Computed values

DFT-PBEsol predicts that Zr5NbN6 (space group #123) has an electronic density of states near the Fermi level (within about 0.4 eV) of 0.349 states/eV per atom, a VRH shear modulus G of 157.4 GPa, a Hill Young's modulus EH of 397.0 GPa, a C11 of 485.7 GPa, a C12 of 238.1 GPa and a C13 of 114.6 GPa.
optB86b-vdW gives NbF4 (space group #139) an electronic density of states near the Fermi level (within about 0.4 eV) of 0.673 states/eV per atom.
When PtMn3 (phase not stated) is measured, the ordered moment is 3 μB (for Mn, 77 K, atomically ordered). HISS gives PtMn3 (space group #166) an electronic density of states near the Fermi level (within about 0.4 eV) of 0.308 states/eV per atom, a spin polarization P close to the Fermi level of -31.88 % and a maximum site-projected spin moment of 3.906 Bohr magnetons.
DFT-r2SCAN gives Mo2TiSiC2 (space group #194) an electronic density of states near the Fermi level (within about 0.4 eV) of 0.523 states/eV per atom.
DFT-r2SCAN predicts that In3TiSc2 (space group #123) (remark: doubtful: two programs disagree under PBEsol) has an electronic density of states near the Fermi level (within about 0.4 eV) of 0.562 states/eV per atom and a maximum site-projected spin moment of 1.089 Bohr magnetons.
r²SCAN+SOC predicts that GaCdZr4 (space group #97) has an electronic density of states near the Fermi level (within about 0.4 eV) of 1.055 states/eV per atom.
DFT-PBEsol predicts that Ca2Pt2Ga (space group C2/m) has an electronic density of states near the Fermi level (within about 0.4 eV) of 0.430 states/eV per atom.
In the lab, PtMn (P4/mmm) shows an ordered moment of 4.3 μB (for Mn, neutron diffraction). LDA+SOC predicts that L10 PtMn has an electronic density of states near the Fermi level (within about 0.4 eV) of 0.708 states/eV per atom, a maximum site-projected spin moment of 3.438 Bohr magnetons and a maximum absolute m_orb over all atomic sites of 0.041 Bohr magnetons.
rVV10 gives HfTe3 (space group P21/m) an electronic density of states near the Fermi level (within about 0.4 eV) of 0.360 states/eV per atom.
DFT-r2SCAN predicts that MnP-type IrSi (space group Pnma) has an electronic density of states near the Fermi level (within about 0.4 eV) of 0.376 states/eV per atom.
DFT-PBEsol predicts that Zr2GaC (space group C2/m) has an electronic density of states near the Fermi level (within about 0.4 eV) of 0.400 states/eV per atom.
DFT (LDA) gives Ta2GeP (space group #7) an electronic density of states near the Fermi level (within about 0.4 eV) of 0.590 states/eV per atom.
AM05 gives TaTiVC3 (space group #5) an electronic density of states near the Fermi level (within about 0.4 eV) of 0.404 states/eV per atom.
optB86b-vdW predicts that Ruddlesden-Popper Fe2Sr3O6 (space group #139) (remark: not the ground state) has an electronic density of states near the Fermi level (within about 0.4 eV) of 0.447 states/eV per atom, a spin polarization P close to the Fermi level of -68.23 % and a maximum site-projected spin moment of 3.392 Bohr magnetons.
rev-vdW-DF2 gives VZrB4 (space group #191) (1 + 1 superlattice) an electronic density of states near the Fermi level (within about 0.4 eV) of 0.333 states/eV per atom.
vdW-DF-cx predicts that Sn6AuNi5 (space group #148) (-2.25% biaxial strain in the (0001) plane, other dimensions held) has an electronic density of states near the Fermi level (within about 0.4 eV) of 0.460 states/eV per atom.